First-principles data

Formula	Symmetry	Case	Functional	Remark	Result
amorphous In-Ga-Zn oxide (In:Ga:Zn = 1:3:2)	-	O atom (bonded to 2 Ga and 1 Zn; 3.72 Å from the defect) at interstitial H (charge +1; as a hydroxyl; nearest metals Ga at 2.4 Å, Zn at 2.6 Å, In at 3.0 Å, Ga at 3.1 Å and Zn at 3.3 Å)	DFT-r2SCAN	such values missed their lab check; a learned potential made the glass	electric quadrupole coupling constant C_Q of the O-17 nucleus 3.94 MHz; asymmetry parameter of the nuclear quadrupole interaction 0.53
C1 Si1	#186	substitutional Mo on the Si site at the C core of the basal 90° Shockley partial dislocation, 4H polytype, Burgers vector 1/3⟨1-100⟩, line along ⟨11-20⟩, glide plane (0001), core structure: glide set, with the single-period reconstruction, one defect per 12.3 Å of line	DFT-r2SCAN	-	d_NN(Mo), bulk, q = 0 2.03 Å; Lowdin charge of Mo, bulk defect in charge state 0 0.96 e; Hirshfeld magnetic moment of Mo in the bulk in charge state 0 1.46 μB; relaxation volume Ω_rel in the bulk for charge state 0 7.7 Å3
Si2 Ti1	#70	interstitial Ar (Ar_i) diffusion, at rest Ar takes a site of Si and pushes that atom out, with a the shortest axis and c the longest, in the fastest direction, along [001], under 1 bar of Ar, as if the solution stayed dilute and no compound formed	r2SCAN+rVV10 + harmonic transition-state theory on rescaled r2SCAN geometries and vibrations	not checked against measurements; the small cell strains the interstitial, raising its energy; the small cell strains the saddle, raising its energy; one saddle of the network is mostly a move of host atoms, with an assumed prefactor; an unconverged hop may be higher; a lower path may have been missed	common logarithm of the permeability coefficient in atoms per metre per second at 100 °C -112.3; common logarithm of the permeability coefficient in atoms per metre per second at 400 °C -55.7; common logarithm of the permeability coefficient in atoms per metre per second at 800 °C -29.4
amorphous oxide with a metal composition of In:Ga:Zn = 1:1:4	-	O atom (neighbours Ga at 1.86 Å (which has 3 O), Zn at 1.94 Å (4 O), In at 2.05 Å (6 O); 3.19 Å from the defect) at an O vacancy holding one H (charge -1; as H on metal; the missing O was bonded to 1 Ga and 2 Zn; nearest metals Zn at 1.4 Å, Ga at 1.8 Å, Zn at 2.0 Å, Zn at 3.4 Å and In at 3.6 Å)	HSE06 ΔSCF on r2SCAN geometries	not checked against measurements; a learned potential made the glass; it may ionize in a larger cell; metals trap two of the electrons, and in HSE06 such forms are almost never as stable as charge +1; without the cell's charged background, about 0.2 eV higher per unit of positive charge	E_B(O 1s) − ⟨E_B(O 1s, defect-free film)⟩ -0.87 eV
Ga DB (As_2O back-bonded) near Al2O3/In0.5Ga0.5As(001) with cation termination	-	0.5 Å into the In0.5Ga0.5As from interface 1, the upper cation-terminated (001) face of In0.5Ga0.5As against Al2O3, total charge 0, reaction: Ga-H + H2O → Ga-OH + H2	DFT-r2SCAN	one path at one site in one model; the products have a lower arrangement; only H's modes are counted, with one too many at the saddle; not checked against measurements	forward-barrier shift from zero-point motion with hydrogen -0.099 eV; ZPE correction to the forward barrier (D) -0.070 eV; ZPE correction to the reverse activation energy (H) 0.040 eV; ZPE correction to the reverse activation energy (D) 0.028 eV; ZPE correction to the reaction energy (H) -0.139 eV; zero-point energy correction to the reaction energy, with deuterium -0.098 eV
Cl in place of Si at the coincidence-lattice heterointerface of C54 TiSi2(001) and body-centred cubic Ta(110)	-	substituting for Si 3.1 Å from the interface plane, one solute atom per 1.18 nm², matched at 6:15 surface cells, rotated by 10.7°, Ta strained by 1.6% and 0.2%, with a the shortest axis and c the longest	DFT-r2SCAN	not checked against measurements; an idealized interface, with no sites tried inside the Ta	E_seg relative to a substitutional site in bulk TiSi2 (negative if bound) -0.92 eV
rhombohedral Bi2Te3	-	point defect B_Te, on the 6c site with 3 Bi + 2 Te neighbours at a mean 3.36 Å	DFT-HSE06	a further charge may be stable; this method missed its lab check	most positive stable charge state 5 e
solid Mn(C5H4tBu)2	-	molecular crystal, space group P21/c, 2 formula units per primitive cell	PBE0-D4//rev-vdW-DF2	the same calculation in rev-vdW-DF2 missed its lab check on differences between like compounds	molar sublimation enthalpy Δ_subH_m(298 K) 87.9 kJ mol⁻¹
clean amorphous HfO2	-	surface Hf atom (bonded to 5 O, and to O of the adsorbate; 1.9 Å below the adsorbate-free surface's top heavy atom) beside reacted EtOH (split into C2H5O (on Hf) and H (on O)), coverage 0.84 per nm²	r2SCAN+rVV10	one small patch, and a learned potential made the glass; other products may be lower	d_min(Hf–O) 1.98 Å; maximum Hf–O bond length 2.26 Å; distance from surface Hf to the bonded O atom of the adsorbate 2.00 Å
hafnon (HfSiO4)	-	point defect Nb_Si	DFT-r2SCAN	-	niobium Bader net charge at a total defect charge of +1 2.74 e; niobium Bader net charge at a total defect charge of 0 2.36 e; niobium Bader net charge at a total defect charge of -1 1.99 e; niobium Bader net charge at a total defect charge of -4 1.53 e; niobium Bader net charge at a total defect charge of -5 1.32 e
Si2 W1	-	ledge along [1-11] on the (110)-oriented surface, C11b structure, unreconstructed, one layer high	LDA on rescaled PBEsol geometries	the same calculation in r2SCAN+rVV10 missed its lab check	step formation energy β per unit length extrapolated to infinite terrace width from 5.9–13.7 Å wide terraces 103.8 meV/Å
process H2O2 + Al(OH)2(PH2)(H2O) → H2O + Al(OH)2(OPH2)(H2O) in the aqueous phase	-	undissociated molecules at 1 mol/L in pure water, no explicit solvent	r2SCAN-D4/SMD//B3LYP-D4	checked against only a few measurements	Gibbs free energy of reaction at 25 °C -402.6 kJ mol⁻¹
SiH3CH3* → SiH2CH3* + H* on Co-precovered, Si-terminated CoSi2(111) (5.4 Co/nm²)	-	1.12 nm² cell	optB88-vdW//rev-vdW-DF2	the same calculation in rev-vdW-DF2 missed its lab check on clean surfaces' barriers; the saddle has no imaginary mode on a rigid slab	reverse reaction barrier with respect to separately adsorbed products 0.47 eV; transition-state energy relative to the gas-phase reactant -1.74 eV
wurtzite GaN	-	Fe_Ga–N_i pair, charge +2, spin 2, about C1 symmetry, nucleus: Ga with 4 N at 1.93 to 1.97 Å, 3.19 Å from the atom with the most spin	PBEsol on HSE06 geometries	may be spin-contaminated	e²qQ/h for ⁶⁹Ga 7.69 MHz; N↑ − N↓ in the atom's Voronoi cell 0.012 electrons
substitutionally Si-doped MgZnO2 (Pmc21, 6.25% of Mg sites, 1.3×10²¹ cm⁻³)	-	ordered alloy, periodic array of neutral dopants, at the undoped r2SCAN lattice, no spin-orbit coupling	HSE06 on r2SCAN geometries	not checked against measurements	ΔE_V on doping (host-core aligned) -0.071 eV; unfolded weight at the valence band edge E_v 87 %; VBM weight on Si 0.1 %; doping-induced conduction band edge shift (aligned at the host cores) -0.428 eV; Bloch spectral weight of the CB edge 96 %; Si character of the CBM 1.4 %
(100)-oriented silicon with 13.5 × 10¹⁴ fluorine atoms/cm² added to its bare p(2×2) asymmetric-dimer surface	-	one impact of a neutral 25 eV Kr atom, incident along the normal, aimed at a point 0.1 Å from the highest Si atom, on a line that passes 1.30 Å from F 0.8 Å above the top and 1.50 Å from F 0.6 Å above the top, slab at 0 K, depths below the host's highest atom, negative above it	r2SCAN molecular dynamics	one trajectory, not a mean	kinetic energy of the substrate at t = 88 fs 9.92 eV; kinetic energy of the substrate at t = 130.3 fs 9.70 eV; kinetic energy of the substrate at t = 171.8 fs 7.30 eV; kinetic energy of the substrate at t = 212.2 fs 6.50 eV; kinetic energy of the substrate at t = 253.8 fs 6.79 eV; kinetic energy of the substrate at t = 295.8 fs 5.96 eV